GaB<sub>3</sub>Sb<sub>2</sub>P<sub>2</sub> (space group #35) / MS2 / average volume per atom: 16.7 Å3/atom
NiCu (space group P-6m2), (11-20) surface, 8.6 Å film / optB86b-vdW (remark: doubtful: it includes the strain energy of another functional's geometry) / surface energy: 2.34 J/m²
Ga<sub>2</sub>In<sub>2</sub>PSbAs<sub>2</sub> (space group #5) / DFT-r2SCAN (remark: doubtful: the gap is so narrow that the bands may be inverted) / directionally averaged hole effective mass (harmonic mean): 0.045 m_0
RuFeBiTiO<sub>6</sub> (space group #146) / revPBE / magnetic moment per atom: 0.49 μB/atom
rutile TiO<sub>2</sub> (space group #136), neutral H in an interstitial position, 24-atom cell / BLYP (remark: doubtful) / total magnetic moment per cell: 0.023 μ_B / largest atomic spin magnetic moment: 0.004 μ_B
Ag<sub>4</sub>SrBaAs<sub>4</sub> (space group #141) / DFT-PBE / average volume per atom: 23.4 Å3/atom
double perovskite MoZnBa<sub>2</sub>O<sub>6</sub> / DFT-HSE06 / calculated max. energy gap near E<sub>F</sub>: 3.571 eV / calculated energy gap between occupied and unoccupied states: 3.571 eV
ordered NiGe<sub>0.25</sub>Si<sub>0.75</sub> (space group #6), neutral C in an interstitial position, 32-atom cell, from the pure elements / DFT-PBE / defect formation enthalpy ΔH<sub>f</sub>: 2.87 eV
LaMnSi2 (space group Cmcm), (001) surface, 6.0 Å film / r2SCAN+rVV10 / calculated E<sub>g</sub>: 0.00 eV
NbS<sub>2</sub> (space group #194) / optB88-vdW (remark: doubtful) / mean density of states in a window of roughly ±0.4 eV centred on E<sub>F</sub>: 0.682 states/eV per atom
rock-salt GdS (110) surface, 5.9 Å film / DFT-r2SCAN (remark: not the ground state) / WF: 3.18 eV
PtSnS<sub>2</sub>Se<sub>2</sub> (space group #10), neutral antisite S on the Se sublattice, 24-atom cell / r2SCAN+rVV10 / calculated max. energy gap near E<sub>F</sub>: 0.526 eV / calculated energy gap between occupied and unoccupied states: 0.526 eV
In<sub>4</sub>La<sub>3</sub>I (space group #140) / MACE-MPA-0 (machine-learned potential) / C44: 25.24 GPa / largest normal-mode wavenumber at the simulation cell's Brillouin-zone center: 162.6 cm-1
HfTe<sub>2</sub>, neutral vacancy on the Hf sublattice in a sheet, 36-atom cell / DFT-PBEsol / separation of the outermost nuclei along the surface normal: 3.586 Å / mean radial shift ⟨Δr⟩ of the defect's first neighbours (negative if inward): -0.039 Å / displacement d<sub>max</sub> of the most displaced host atom: 0.072 Å
Ba2NaAgCu2O4 (space group P-1), neutral Ag-on-Ba antisite, 30-atom cell / DFT-r2SCAN / calculated max. energy gap near E<sub>F</sub>: 1.675 eV / calculated energy gap between occupied and unoccupied states: 0.000 eV
Cs<sub>3</sub>P<sub>2</sub>Br<sub>4</sub>Cl<sub>5</sub> (space group #1) / DFT-PBEsol / calculated E<sub>g</sub>: 1.72 eV